cubic HfO2 by DFT (r2SCAN) → mean electron mass 0.85 m_e
ordered W0.5Mo0.5O3 (Cmm2), uniaxial strain ∥ [100]: +1% by vdW-DF-C09 (remark: doubtful) → mean electron mass 0.43 m_e